Computed values

We ran DFT (PBEsol) on SrEuAg4Sn4 intermetallic (P4mm) and found that its ρ_calc is 7.844 g cm⁻³, its average nearest-neighbor distance is 2.864 Å, its length of lattice vector a is 4.548 Å, its c-axis lattice parameter is 11.73 Å and its average distance from the Ag site to its first coordination shell is 2.769 Å.
We ran DFT (LDA) on GaIn4PSb4 (Imm2) and found that its V/N is 30.9 Å³/atom.
We ran DFT (r2SCAN) on Cu2GeSe3 (Cm) and found that its computed bandgap is 0.00 eV. As measured, Cu2GeSe3 (Imm2) has a band gap of 0.78 eV (direct).
We ran AM05 on Rh2Al3 intermetallic (P-3m1) (remark: doubtful: it includes the strain energy of another functional's geometry) and found that its formation energy from the elements is -0.78 eV per atom.
We ran SevenNet-l3i5 (machine-learned potential) on Y3SnN (yttrium tin nitride) (Pm-3m) and found that its formation energy from the elements is -1.14 eV per atom.
We ran hybrid DFT (HSE06) on BaSrMgS2I2 (Cmcm) and found that its computed bandgap is 3.22 eV.
When V4Al intermetallic (Fmmm) is calculated with DFT (r2SCAN), the DOS within ~0.2 eV of E_F is 1.322 states/eV per atom.
We ran DFT (r2SCAN) on MoOs3 intermetallic (Pmmn) (cell parameters taken from CrOs3) and found that its average nearest-neighbor distance is 2.633 Å and its average Mo-site bond length (12 nearest neighbors) is 2.671 Å.